Computed values

DFT-PBEsol run on monoclinic Al2 Cd1 Sb4 Sn1 in Cm, #8 (remark: without LO-TO splitting) finished: highest Γ-point phonon frequency = 309 cm^-1
DFT-PBE run on trigonal C1 N1 Nb1 Ta1 in P3m1, #156, neutral N antisite on the C site (N_C), 36-atom host supercell finished: mean outward relaxation of the nearest neighbours around the defect = 0.004 Å, maximum atomic displacement in the host lattice = 0.014 Å
revTPSS run on (110) orthorhombic Ba1 Cl2 F2 Sr1 surface in Imma, #74, 4.3 Å thick layer finished: conduction band minimum below the vacuum level = 1.62 eV
MACE-MPA-0 (machine-learned potential) run on monoclinic N4 O1 S1 Ti4 in Cm, #8, C-for-N substitution (C_N) (site 1 of 2), substitution level 1/12 finished: substitution energy = 2.80 eV
DFT-PBE run on β-tin elemental silicon in I4_1/amd, #141, neutral vacancy (V_Si), 32-atom host supercell finished: D(E) averaged from about 0.4 eV below to about 0.4 eV above E_F = 0.367 states/eV per atom
PW91 run on LaPt5 in P6/mmm finished: D(E) averaged from about 0.4 eV below to about 0.4 eV above E_F = 0.699 states/eV per atom
PET-OMat-S (machine-learned potential) run on (11-20) hexagonal ordered Ta0.5Nb0.5C surface in P-6m2, #187, 6.1 Å thick layer finished: surface energy = 2.27 J/m²
DFT-PBEsol run on C40 vanadium disilicide finished: D(E) averaged from about 0.2 eV below to about 0.2 eV above E_F = 0.592 states/eV per atom